Q: What does PBEsol give for MgCd4S2Te3 in No. 160?
A: The volume is 30 Å³ per atom.

Task: estimate the AM05 result for Pb4CdS3Se2 in No. 160.
Answer: volume 26 Å³ per atom